At the DFT-PBEsol level, monoclinic ScTiAu<sub>2</sub> (No. 10) (2/2 SL) shows an average distance from Ti to its 12 nearest neighbors of 2.917 angstrom and an average distance from Sc to its 12 nearest neighbors of 2.994 angstrom.